At the EAM (force field) level, FeCo2Ni9 (space group P4/mmm, #123) shows a bulk modulus of 174 GPa.

At the DFT-LDA level, a nanosheet of CdBr2 (uniaxial strain of +2% in the sheet plane, transverse to the shortest primitive vector, no Poisson relaxation) shows an ionization energy of 7.46 eV.

According to HSE, Cd2Sn3S3Se2 (space group R-3m) has a theoretical band gap of 0.60 eV.

According to r²SCAN, Ti3Ga4 (space group Immm) (-1% uniaxial strain along [100]) has a density of states within about 0.2 eV of the Fermi level of 0.484 states/eV per atom, an energy relative to the unstrained cell of 0.857 meV/atom and a uniaxial stress, positive in tension of -1.202 GPa.